Simulation summary

r²SCAN+D4 gives Sb2TeS2 (Pnma) an enthalpy of formation of -0.22 eV/atom.
HSEsol predicts that AgAuCl2 (R-3m) (remark: without LO-TO splitting) has a highest-frequency Γ mode without LO–TO splitting of 349 1/cm.
r2SCAN predicts that beryllium diphosphide (I4_1/amd) has a magnetic moment per atom of 0.00 μ_B/atom.
Boltzmann equation in the hybrid HSE06 gives MgO4Zn3 (Pm-3m) (temperature: 300) a direction-averaged lattice thermal conductivity κ_lat at 300 K from the HSE06 phonon BTE of 12.43 W/(m K), a lowest directional lattice thermal conductivity at 300 K from the Boltzmann transport equation with HSE06 of 12.43 W/(m K), a κL,max/κL,min at 300 K (HSE06, BTE) of 1.00, a phonon ⟨Γ/ω⟩ at 300 K (HSE06, BTE) of 4.20 % and a relative coherence contribution to the lattice thermal conductivity at 300 K (BTE, HSE06) of 5.00 %.
MPB, on r²SCAN with the gap of HSE06 predicts that Al6Cu6P20Se4Si11 (P1) has a smallest distance between the centers of two waveguides for 1310 nm light of 1003 nm.
r2SCAN predicts that Nb7Bi (Im-3m) has a volume of 18.7 Å³/atom.
linear response in r²SCAN gives NbRuSn (F-43m) an electron-phonon mass enhancement parameter λ of 1.57.
r2SCAN predicts that CsDySb2Te5 (Pnma) (remark: 4f levels left out) has a calculated energy band gap of 1.00 eV.
r²SCAN+rVV10 predicts that copper antimony ditelluride (C2/m) has a lattice thermal conductivity along the most conductive direction at 300 K (BTE, r2SCAN) of 1.74 W/(m K).
r2SCAN predicts that LiAgGa2S4 (Pmn21) has a crystal density of 3.83 g/cm³, an energy above the lowest-energy combination of other phases of 13 meV/atom and an energy of cohesion of 3.64 eV/atom.
r2SCAN gives Cu3NiO6Pd2 (I4_122) a crystal density of 6.96 g/cm³, an energy above the lowest-energy combination of other phases of 21 meV/atom and an energy of cohesion of 4.24 eV/atom.
r2SCAN predicts that MnCoP8 (C2/c) has a magnetic moment per atom of 0.00 μ_B/atom.
r²SCAN's bands fitted to HSE06's (with spin-orbit coupling) gives CdMg2O3 (P-3m1) an E_CBM − E_VBM of the bands used (HSE06+SOC) of 3.65 eV.
r2SCAN predicts that EuZnGaSi5As2 (P-3m1) has a crystal density of 4.49 g/cm³, an energy above the lowest-energy combination of other phases of 32 meV/atom and an energy of cohesion of 3.93 eV/atom.
r²SCAN+U predicts that CaVP4O12 (C2/c) has a crystal density of 2.85 g/cm³ and an energy above the lowest-energy combination of other phases of 10 meV/atom.
r2SCAN predicts that β-gallium (remark: relaxed again into space group Cmcm) has a superconducting gap variation across the Fermi surface (r2SCAN, SOC-corrected where applicable) of 38 %, a clean-limit λL (r2SCAN, SOC-corrected where applicable) of 26 nm, a clean-limit coherence length (r2SCAN, with any SOC correction) of 167 nm, an electron–phonon coupling constant times mean square phonon energy (r2SCAN, including any spin–orbit correction) of 138 meV², an Allen-Dynes logarithmic average frequency ωln (r2SCAN, any SOC correction included) of 8.4 meV and a pair-breaking current density in the absence of defects of 87 MA/cm².
r²SCAN, for the best-conducting or the mean polarisation gives FLaSn (P4/nmm) (remark: above a zero of ε1 at 2.81 eV that is too damped to count) a lowest plasmon energy (best-conducting or mean polarization) of 8.17 eV.
r²SCAN+U predicts that BaMn2O6Sr (P6_3/mmc) has a maximum on-site magnetic moment of 2.54 μ_B, a μ_0M_s of 0.00 T and an E(lowest non-FM order) − E(FM) of -60 meV per magnetic atom.
r2SCAN predicts that AcN (P63mc) has a calculated energy band gap of 0.32 eV.
r²SCAN+rVV10 gives Er4F24GeNa3Rb7 (R3) a bulk modulus K of 41 GPa.
r2SCAN gives La3Li4Pt4 (Immm) a volume of 20.4 Å³/atom.
phonons at Γ and the response to a field (r²SCAN+rVV10) predicts that In4Se5 (C2) (temperature: 600, bands: hse06, carriers: electrons, doping: 19) has a low-frequency dielectric constant used as input to AMSET of 20.4 and a polar phonon effective energy ħω_eff of 14 meV.
r2SCAN predicts that Li2NaO8Ti4 (P-4m2) (wavelength: 555, thickness: 200) has a minimum plasma energy over polarizations of 0.33 eV, a plasma frequency anisotropy ωp,mid/ωp,max along the principal axes of 0.29, an energy width ΔE of the transparent range above the lowest plasmon resonance of 2.12 eV, a reflectance R at λ = 555 nm of 8 %, a quasi-static Q_LSPR (−ε1/ε2) at 555 nm of 0.00 and a L* of 44.
r2SCAN gives C4Si19 (P-43n) (temperature: 300) a lattice thermal conductivity along the most conductive direction at 300 K (BTE, r2SCAN) of 53.42 W/(m K), a mean κ_lat at 300 K with no phonon–isotope scattering (r2SCAN phonon BTE) of 54.81 W/(m K), a four-phonon scattering fraction for heat-carrying modes at 300 K from the Boltzmann transport equation with r2SCAN of 2.9 %, a phonon mean free path at 50% cumulative lattice thermal conductivity at 300 K (BTE, r2SCAN) of 528.0 nm, a κL along a at 300 K (BTE, r2SCAN) of 53.42 W/(m K) and a r2SCAN lattice thermal conductivity κL in the b direction at 300 K from the phonon Boltzmann equation of 53.42 W/(m K).
r2SCAN predicts that As3Cs2NaO9 (P2_1/c) has a bulk modulus K of 26 GPa.
HSE06 gives nitrosyl fluoride (Pnma) a calculated energy band gap of 4.81 eV.
r²SCAN+rVV10 predicts that BiHgSe (P-3m1) has a magnetic moment per atom of 0.00 μ_B/atom.
r²SCAN+U gives BiNiO3 (P21/m) a magnetic moment per atom of 0.00 μ_B/atom.
HSE06 predicts that Rb2PdTe (Cmcm) has a volume of 35.6 Å³/atom.
r2SCAN predicts that Be2Nd2O5 (C2/c) (remark: 4f moments left out) has a magnetic moment per atom of 0.00 μ_B/atom.
r2SCAN gives Sc4Zr3O12 (R3) a magnetic moment per atom of 0.00 μ_B/atom.
r2SCAN predicts that KS2Sn (R-3m) has a bulk modulus K of 40 GPa.